First-principles data

Calculations on Cd-doped tetragonal (P42/nmc) HfO2 with Cd on 3.12% of cation sites and compensating vacancies on 1.56% of O sites (no applied stress, one SQS realization with cell contents Hf31CdO63) with r²SCAN+rVV10 (remark: the cell is held, and may deform if free) yield an effective infrared-active mode frequency of 79 cm⁻¹.